Computed values

At the r²SCAN+rVV10 level, layered hexagonal (held flat) GaN with As on 8.33% of the anion sites (fully relaxed Ga48N44As4 supercell) shows a cell volume per cation of 24.23 Å^3 and a c/a of 1.495.
At the LAK on r²SCAN geometries level, a Ga atom (bonded to 4 O; 3.46 Å from the defect) at an O vacancy holding two H (charge +2; as one H on metal and a hydroxyl; the missing O was bonded to 1 In, 1 Ga and 1 Zn; nearest metals In at 2.0 Å, Ga at 2.0 Å, Zn at 2.5 Å, Zn at 2.9 Å and Ga at 2.9 Å) in amorphous InGaZnO4 quenched at 3 K/ps (remark: such values missed their lab check; a learned potential made the glass) shows a ⁷¹Ga quadrupolar coupling constant C_Q of -17.9 MHz.
At the rev-vdW-DF2//r²SCAN+rVV10 level, the reaction Al* + 3 F* + 3 Hhfac(g) → Al vacancy + Al(hfac)3(g) + 3 HF(g) at a top Al atom (originally bonded to 3 O and 3 F) on fluorinated α-Al2O3(0001) with 15.3 F/nm² (1.37 nm² supercell) (remark: r2SCAN+rVV10 missed its lab check on which materials etch) shows a total reaction energy per atom removed of 2.79 eV.
According to LC-ωPBE-D3(BJ)/SMD//B3LYP-D4, the aqueous reaction of the HF2⁻ ion with B(OH)F-OSi(OH)3 (a model cluster for borosilicate glass) that breaks the B–O bond (with 3 extra explicit water molecules and 1 M etchant, via an associative route) (remark: this method missed its lab check) has a ΔG‡ at 25 °C (maximum rise in G from the reactants or any prior minimum) of 64.2 kJ mol⁻¹ and a log10 k (Eyring, per bond, k in s⁻¹, 25 °C, 1 M etchant) of 1.6.
At the HSE06 on r²SCAN geometries level, an O atom (bonded to 1 In, 1 Ga and 1 Zn; 3.02 Å from the defect) at an O vacancy holding one H (charge +1; as H on metal; the missing O was bonded to 1 Ga and 3 Zn; nearest metals Zn at 1.8 Å, Zn at 1.9 Å, Zn at 2.3 Å, Ga at 2.8 Å and Zn at 3.3 Å) in amorphous oxide with a metal composition of In:Ga:Zn = 1:3:6 (remark: such values missed their lab check; a learned potential made the glass) shows a C_Q(¹⁷O) of 5.49 MHz.
At the B3LYP-D4/C-PCM with no outer waters level, aqueous [TaO(C6H4O2)(OH)2(H2O)]⁻ (distorted octahedral, singlet, ligand bound by 2 phenolic O; ligand, in any protonation state: catecholate) shows a maximum harmonic frequency ω_max of 3828 cm⁻¹.
At the CCSD(T)//ωB97X-D3(BJ) level, the gas-phase ligand exchange Co(CH2CHCH2)(CO)3 + AlCl3 → CoCl(CO)3 + Al(CH2CHCH2)Cl2 (remark: not checked against measurements; a large T1 diagnostic) shows a reaction enthalpy ΔH_r (298 K) of 142.0 kJ mol⁻¹.
According to DFT-r2SCAN, tetragonal P42/nmc ZrO2 with Y and Ta substituting 12.5% and 12.5% of the cations, respectively (relaxed lattice parameters and positions (zero stress), one Zr24Y4Ta4O64 SQS, no configurational averaging) (remark: not checked against measurements) has a minimum pseudocubic lattice parameter of 5.118 Å, a middle pseudocubic lattice parameter of 5.132 Å and a largest of the three pseudocubic cell lengths of 5.219 Å.
At the r²SCAN+rVV10 level, the reaction Si-O + HBr → Si-Br + H-O of one molecule with one Si-O bond in Si2N2O glass (for one representative 1.63 Å Si–O bond, attacked Si coordinated by 2 O and 2 N, leaving O by 2 Si, Si–O–Si angle 135°) (remark: a learned potential made the glass) shows a calculated supercell bandgap at the Γ point prior to insertion of the molecule of 3.60 eV, a calculated Γ-point band gap of the supercell in the pre-reaction complex of 3.35 eV and a calculated Γ-point band gap of the product supercell of 3.63 eV.
At the ωB97M-V with measured sublimation enthalpies and rev-vdW-DF2's formation energy of the solid level, the reaction [RuCl2(CO)3]2(g) + 13 SiH2Cl2(g) → Ru2Si3(s) + 10 SiHCl3(g) + 6 CO(g) + 8 H2(g) (remark: this method missed its lab check) shows a change in enthalpy on reaction, ΔH, at 298 K of -3.59 eV.
At the r²SCAN+rVV10 level, tetragonal P42/nmc ZrO2 with Al and Ta substituting 6.25% and 6.25% of the cations, respectively (on a (001) polar-phase template at 0% epitaxial strain, in its own energetically favored orientation, one Zr28Al2Ta2O64 quasirandom configuration) (remark: the tetragonal cell is distorted, and is tetragonal only on average) shows a cell volume per cation of 33.50 Å^3 and an in-plane film stress, averaged over the two in-plane directions (tensile > 0) of -0.7 GPa.
According to r²SCAN + Boltzmann transport with a constant mean free path, SrCd2Ga2 (I4/mmm) (r2SCAN structure) (remark: this method missed its lab check) has an ordinary low-field Hall coefficient R_H for B ∥ a at 295 K (negative for electrons) of 2.25 ×10⁻¹⁰ m³/C, a normal Hall coefficient at 295 K in a weak magnetic field parallel to c (negative for n-type conduction) of 1.02 ×10⁻¹⁰ m³/C and a directionally averaged low-field Hall coefficient R_0 at T = 295 K of 1.84 ×10⁻¹⁰ m³/C.
At the r²SCAN+rVV10 level, α-cristobalite SiO2(101) bearing 4.9 single silanols per nm², after substitution of 2.5 OH per nm² by F (1.63 nm² supercell) shows an average Bader charge on added F atoms coordinated to 1 Si of -0.86 e and a d(F-Si), mean for added F bonded to 1 Si of 1.573 Å.
According to DFT-r2SCAN, Cu solute in titanium diboride (P6/mmm, no. 191) (element-rich limits at μ_i = μ_i(pure element) or where a vacancy formation energy reaches zero, other compounds neglected) (remark: this method missed its lab check; may not be converged with the cell's size; this route is in doubt) has an equilibrium activation energy for diffusion by the Ti vacancy mechanism, relative to its most stable site (Ti-rich limit) of 13.34 eV and an equilibrium E_a for Ti-vacancy-assisted diffusion from the ground-state site, B-rich of 6.68 eV.
According to PBE0-D3(BJ)//ωB97X-D3(BJ), the gas-phase dissociative electron attachment e⁻ + SnMe2(NMe2) → SnMe2 + NMe2⁻ (remark: not checked against measurements) has a 0 K thermochemical limit for the reaction of 1.16 eV.
According to PBEsol on rescaled r²SCAN geometries, N migration by the interstitial mechanism in Pd2Si (P-62m) (remark: not checked against measurements) has a migration energy for three-dimensional diffusion excluding zero-point energy of 1.69 eV and an energy barrier to diffusion in 3D with zero-point vibrational energy from r2SCAN of 1.70 eV.